r2SCAN+rVV10 run on C2H2AgClN2S2 in P212121, (010) surface, ending in H (out of NH) over Cl, S, AgC, N (out of NH) and C finished: calculated energy gap at the surface = 2.63 eV
r2SCAN+rVV10 run on CuC4ONH7Cl (010) in #12, terminated by 2 H over Cl finished: calculated energy gap at the surface = 2.91 eV
r2SCAN run on MgGeP2 (101) in #122, terminated by a half-occupied layer of P over Mg finished: calculated energy gap at the surface = 0.90 eV
r2SCAN run on cubic perovskite HgCsF3 (100), terminated by a half-occupied layer of CsF over HgF2 finished: calculated energy gap at the surface = 1.23 eV